Calculated properties

Formula	Space group	Method	Position of the main maximum of −Im(1/ε) in TD-DFT [eV]
RhRuSi₂	P2₁	time-dependent LDA	23.8
BaP₈	P1̄	time-dependent LDA	18.8
MoB₂	P6₃/mmc	time-dependent LDA	25.0
LiMgSBr	P4/nmm	time-dependent LDA	17.2